Q: What does r²SCAN give for the (100) surface of ScIn(AsO4)2 (I-4m2) (ending in 2 O over ScInAs2O4)?
A: The surface formation energy is 0.64 J/m².

Task: estimate the HSE06 result for a Zr substitutional on Mg in cubic ordered Mg0.125Zn0.875Se (F-43m, #216) (remark: further charges may be stable).
Answer: trap level Et − Ev (2+/+) 1.39 eV, trap depth Ec − Et (2+/+) 1.10 eV, trap level Et − Ev (+/0) 2.37 eV and donor ionization energy (+/0) 0.12 eV

Task: estimate the r²SCAN result for a (001) slab of orthorhombic B4MoTh (Cmmm, #65) (outermost layer ThMo, subsurface 4 B).
Answer: electron work function 3.88 eV

Task: estimate the r2SCAN+rVV10 result for CaLaRh (R-3m).
Answer: ΔHf -0.42 eV atom⁻¹

Task: estimate the r2SCAN with HSE06 band edges result for BaCu4S3 (Cmcm) (remark: The perfect crystal gains by a distortion that a defect or a carrier set off in another calculation, so it is probably unstable at 0 K, and these numbers are for the undistorted form).
Answer: p-type pinning level above the valence band edge -0.68 eV and depth of the n-type pinning level below EC 0.57 eV

Task: estimate the r2SCAN+U result for a (11-22) slab of trigonal CoO6RuSr (P312, #149) (outermost layer O, subsurface 2 O).
Answer: change in distance of the outermost O atoms from the slab midplane on relaxation -0.11 angstrom

Task: estimate the DD-RSH-CAM result for Sb on Sn's site in BaSn2O3 (C2/c) (remark: further charges may be stable).
Answer: trap level Et − Ev (+/0) 1.65 eV and donor ionization energy (+/0) 0.46 eV

Task: estimate the HSE06 result for a (110) slab of lithiowodginite (LiO8Ta3) (outermost layer O, subsurface O, from the bulk band edges).
Answer: ionisation energy 10.18 eV

Q: What does r2SCAN with HSE06 band edges give for a Eu substitutional on Li in orthorhombic H3LiO5S (Pna2_1, #33) (remark: further charges may be stable)?
A: The zero-phonon transition energy for electron capture by the q = +2 defect is 5.29 eV, the lattice relaxation energy for electron capture by the +2 charge state is 1.16 eV, the average phonon energy for electron capture in charge state +2 is 94 meV, the classical electron capture barrier for charge state +2 is 3.71 eV, the emission peak energy for radiative electron capture in charge state +2 is 4.14 eV and the PL band width W(300 K) for electron capture by the +2 state is 0.80 eV.

Task: estimate the r2SCAN with HSE06 band edges result for Er on K's site in K4Er3ScO8 (R-3m) (site 3a at 0 0 0) (remark: further charges may be stable).
Answer: ZPL energy for hole capture by the +1 charge state 4.35 eV, Franck-Condon shift dFC for capture of a hole by a center of charge +1 1.25 eV, average phonon energy ⟨ħω⟩ for hole trapping at a defect of charge +1 51 meV, lower bound on the HR factor for hole capture at charge +1 24.4, classical energy barrier for hole capture by multiphonon emission at charge +1 1.91 eV and emission peak energy for radiative hole capture in charge state +1 3.10 eV

Task: estimate the r²SCAN result for the (001) surface of BaGd2O4 (Pnma) (ending in O over O and Ba).
Answer: surface formation energy 0.87 J/m²

Q: What does r²SCAN give for the (001) surface of YPdAl (Pnma) (ending in Y over Pd)?
A: The change in distance of the outermost Y atoms from the slab midplane on relaxation is -0.07 angstrom.